{"compound": "HfNbVTiO8", "space_group": "Pmmm", "method": "PBEsol", "remark": "doubtful: the cell and its end members may not have kept one structure", "energy of mixing from HfNb2TiO8 and HfV2TiO8 in the Pmmm structure [meV/atom]": -33.91}